Computed values

1. ε-In2S3: derived from DFT (r2SCAN) band gap of the r2SCAN starting point for G0W0 1.07 eV
2. Be1 S5 Zn4 in I-4m2: derived from DFT (r2SCAN) band gap of the r2SCAN starting point for G0W0 3.15 eV